DFT results

We ran optB86b-vdW on R-stacked bilayer WS<sub>2</sub> sliding from the AbA BcB to the AbA CaC configuration (stacking listed bottom to top, anions in uppercase) (remark: not checked against measurements; sensitive to the choice of valence shells) and found that its binding energy per area between adjacent layers is 24.77 meV Å⁻², its activation energy for interlayer sliding is 14.55 meV per unit cell, its activation energy per unit area for layer sliding is 1.674 meV Å⁻² and its ideal interlayer shear strength is 463 MPa.
We ran LDA on a stack of MoSe2, MoSe2 and WSe2 (bottom to top) in AbA BcB AbA stacking (stacking order: bottom → top, anions: uppercase, in-plane lattices: strained to match) (remark: not checked against measurements; the LDA lacks long-range dispersion) and found that its interlayer binding energy per interface is 12.94 meV Å⁻².
We ran rev-vdW-DF2 on the BN(1L)/In<sub>2</sub>Te<sub>3</sub>(1L) stack (polar In<sub>2</sub>Te<sub>3</sub>, α-In<sub>2</sub>Se<sub>3</sub> prototype) (√3×√3 on 1×1 cells, rotated by 30°, the polar layer strained to fit, the polar layer's dipole towards BN, which lies on its fourfold side) (remark: not checked against measurements) and found that its binding energy per area between adjacent layers is 13.82 meV Å⁻², its interlayer distance between facing atomic planes is 3.580 angstrom and its out-of-plane electrostatic potential difference Δφ, vacuum above minus below is 1.029 V.
When a single SnSe<sub>2</sub> sheet placed on a single polar sheet of CuInP<sub>2</sub>Se<sub>6</sub> (cells: √3×√3 on 1×1, rotation: 30°, strained to fit: polar layer, its dipole: toward SnSe<sub>2</sub>, its contact side: with Cu) is calculated with rev-vdW-DF2 (remark: not checked against measurements), the binding energy per area between adjacent layers is 18.47 meV Å⁻², the interlayer distance between facing atomic planes is 3.040 angstrom and the out-of-plane electrostatic potential difference Δφ, vacuum above minus below is 0.097 V.
We ran LDA on a bilayer of WSSe (S-W-Se from the bottom) sliding from AbA BaB to AbA CbC stacking (stacking listed bottom to top, anions in uppercase) (remark: not checked against measurements; the LDA lacks long-range dispersion) and found that its interlayer E<sub>b</sub> (AbA BaB) is 13.26 meV Å⁻².
When a parallel bilayer of HfS2 on H-MoTe2 sliding from AbA BcA to AbA CaB stacking (stacking order: bottom → top, anions: uppercase, in-plane lattices: strained to match) is calculated with rev-vdW-DF2 (remark: not checked against measurements; rough, as the gap is nearly or fully closed; sensitive to the choice of valence shells), the interlayer binding energy (in AbA BcA stacking) is 21.87 meV/Å², the sliding barrier (out of AbA BcA stacking) is 34.65 meV per unit cell, the sliding barrier per area (out of AbA BcA stacking) is 3.144 meV/Å², the energy barrier for sliding out of AbA CaB stacking is 2.23 meV per unit cell and the peak interlayer shear stress (out of AbA BcA stacking) is 563 MPa.
We ran optB86b-vdW on the WSe<sub>2</sub>(1L)/Ga<sub>2</sub>Se<sub>3</sub>(1L) stack (polar Ga<sub>2</sub>Se<sub>3</sub>, α-In<sub>2</sub>Se<sub>3</sub> prototype) (2×2/√3×√3 stacking, 30° rotation, mismatch taken up by the polar layer, its dipole and fourfold-coordinated side facing WSe<sub>2</sub>) (remark: not checked against measurements) and found that its binding energy per area between adjacent layers is 18.24 meV Å⁻² and its interlayer distance between facing atomic planes is 3.480 angstrom.
When a parallel bilayer of WSe2 sliding from AbA BcB to AbA CaC stacking (at +2% biaxial strain, sites lettered from the bottom, anions in capitals) is calculated with rev-vdW-DF2 (remark: not checked against measurements; sensitive to the choice of valence shells), the binding energy per area between adjacent layers is 21.98 meV Å⁻², the activation energy for interlayer sliding is 17.91 meV per unit cell, the activation energy per unit area for layer sliding is 1.826 meV Å⁻² and the ideal interlayer shear strength is 476 MPa.